{"formula": "Cs2K4HgS3", "sg": "R3m", "case": "gap: HSE06, wavelength: 589, thickness: 500", "xc": "r2SCAN+rVV10 with independent particles and HSE06's gap, where absorption reaches 1 per μm", "threshold energy hν for an absorption coefficient of 1 per micron [eV]": 1.88}
{"formula": "RbBr2Cl", "sg": "Pnma", "xc": "r2SCAN+rVV10 with independent particles and HSE06's gap, where absorption reaches 1 per μm", "remark": "by direct transitions alone, 0.06 eV above the indirect gap", "threshold energy hν for an absorption coefficient of 1 per micron [eV]": 3.51}
{"formula": "NbKO2", "sg": "P-6m2", "xc": "an independent-particle absorption spectrum (r2SCAN, shifted to HSE06's gap)", "remark": "by direct transitions alone, 0.51 eV above the indirect gap", "threshold energy hν for an absorption coefficient of 1 per micron [eV]": 2.30}
{"formula": "InNaTe2", "sg": "I4/mcm", "xc": "r2SCAN+rVV10 with independent particles and r2SCAN+rVV10's gap, where absorption reaches 1 per μm", "remark": "by direct transitions alone, 0.99 eV above the indirect gap", "threshold energy hν for an absorption coefficient of 1 per micron [eV]": 1.94}